Computed values

Crystal	Space group	Functional	Wire-grid PER at 193 nm [dB]	Transmission of the wire grid at 193 nm [%]
SbTeSe	C2/m	Meep, on r²SCAN+rVV10	9.5	22